formula  symmetry  case  functional  result
Ti3GeC2  P63/mmc  -  isotropic Eliashberg theory in r2SCAN  superconducting temperature by isotropic Eliashberg theory in r2SCAN, with any correction for spin-orbit coupling 0.0 K
GaNbSi  Cmcm  -  isotropic Eliashberg theory in r2SCAN  superconducting temperature by isotropic Eliashberg theory in r2SCAN, with any correction for spin-orbit coupling 0.0 K
N3YZr2  P-3m1  spin-orbit: if heavy  isotropic Eliashberg theory in r2SCAN  superconducting temperature by isotropic Eliashberg theory in r2SCAN, with any correction for spin-orbit coupling 6.1 K
MoCuZn2  P4/mmm  spin-orbit: if heavy  isotropic Eliashberg theory in r2SCAN  superconducting temperature by isotropic Eliashberg theory in r2SCAN, with any correction for spin-orbit coupling 0.0 K
B3Ru2  P6_3/mmc  -  isotropic Eliashberg theory in r2SCAN  superconducting temperature by isotropic Eliashberg theory in r2SCAN, with any correction for spin-orbit coupling 0.0 K
Y4ZnS3  I4/mmm  -  isotropic Eliashberg theory in r2SCAN  superconducting temperature by isotropic Eliashberg theory in r2SCAN, with any correction for spin-orbit coupling 0.0 K
AuSb  P6_3/mmc  spin-orbit: if heavy  Eliashberg theory (on r2SCAN's linear response, with PBEsol's spin-orbit correction)  superconducting temperature by isotropic Eliashberg theory in r2SCAN, with any correction for spin-orbit coupling 3.1 K; superconducting temperature by anisotropic Eliashberg theory in r2SCAN, with any correction for spin-orbit coupling 3.1 K; electron-phonon coupling λ 0.82; logarithmic mean energy of the phonons that couple in r2SCAN, with any correction for spin-orbit coupling 7.1 meV; Sommerfeld coefficient γ in r2SCAN, with any correction for spin-orbit coupling 3.57 mJ/(mol K²); London penetration depth without defects in r2SCAN, with any correction for spin-orbit coupling 37 nm
ZnSc6S4  C2/m  spin-orbit: if heavy  isotropic Eliashberg theory in r2SCAN  superconducting temperature by isotropic Eliashberg theory in r2SCAN, with any correction for spin-orbit coupling 0.0 K